1. AlBN2 (P-3m1): LDA (remark: doubtful: it includes the strain energy of another functional's geometry) formation energy -0.8 eV/atom
2. Sr2CuWO6 (I4/m): PBE magnetic moment 0.1 μB/atom
3. hexagonal NbYSe4 (#187): PBE+D3(BJ) density 5.779 g/cm³, mean distance to the nearest neighbour 2.723 Å, lattice constant a 3.563 Å, lattice constant c 13.01 Å, mean distance from the Y site to its 6 nearest neighbours 2.816 Å
4. Rb4CdAsP (R3m): r2SCAN formation energy -0.5 eV/atom
5. MoRe3S4Te4 (R3m): LDA+SOC density of states within about 0.4 eV of the Fermi level 0.254 states/eV per atom
6. tetragonal calcium copper oxychloride (#139), +1.2% [110]/[001] shear strain: PBEsol density of states within about 0.2 eV of the Fermi level 0.122 states/eV per atom, energy relative to the unstrained cell 0.198 meV/atom, shear stress 0.339 GPa
7. hexagonal SnGe2 (#191): PBEsol theoretical band gap 0.0 eV
8. In4TeSeS2 (R3m), +2.25% shear strain between [1-100] and [0001]: LDA energy relative to the unstrained cell 0.487 meV/atom, shear stress 0.238 GPa
9. orthorhombic Mn3TiBa4O12 (#65): r2SCAN magnetic moment 0.2 μB/atom
10. hexagonal AgCo (#187), under uniaxial strain of -3.6% in the [1-100] direction: PBEsol magnetic moment 0.9 μB/atom
11. trigonal ordered AuGaS0.25Se1.75 (#156): r2SCAN+D3(BJ) formation energy -0.1 eV/atom
12. monoclinic PbGe2SiO8 (#3): PBE (remark: doubtful) mean electronic relative permittivity 5.660, long-wavelength refractive index (mean over directions) 2.379